Calculated properties

TaPd4Zn5 (P4/mmm) | DFT (r2SCAN) | absorptive part of the interband relative permittivity at 3 eV: 9.1 | absorptive part of the interband relative permittivity at 5 eV: 8.0
CsDyZnTe3 (Cmcm) | r2SCAN+rVV10 | centroid of the occupied Te 5s PDOS (E_VBM = 0): -10.64 eV | n(Te 5p) per atom summed over filled states: 4.9 | centroid of the occupied Te 5p PDOS (E_VBM = 0): -1.95 eV
Ba4CuInS6 (P2_1/c) | r2SCAN+rVV10 | n(Ba 5p) per atom summed over filled states: 6.0 | centroid of the occupied Ba 5p PDOS (E_VBM = 0): -12.68 eV | n(Cu 3d) per atom summed over filled states: 9.8 | centroid of the occupied Cu 3d PDOS (E_VBM = 0): -1.45 eV | n(In 5s) per atom summed over filled states: 1.0 | centroid of the occupied In 5s PDOS (E_VBM = 0): -7.29 eV
La2NbN3 (C2/c) | DFT (r2SCAN) | formation energy per atom: -1.46 eV atom⁻¹
C8H7N3S2 (P2_12_12_1) | r2SCAN+rVV10 | n(S 3p) per atom summed over filled states: 4.4 | centroid of the occupied S 3p PDOS (E_VBM = 0): -1.62 eV
Ca4AgInN2 (Amm2) | DFT (r2SCAN) | nearest-neighbour Ca–N distance: 2.37 angstrom | nearest-neighbour Ag–In distance: 2.79 angstrom
CoRh (P-6m2) | DFT (r2SCAN) | volume per atom: 12.6 Å^3/atom
Ti2Mn3Ge (R-3m) | DFT (r2SCAN) | μ_0M: 0.14 T | electron spin polarisation at ε_F: 10 %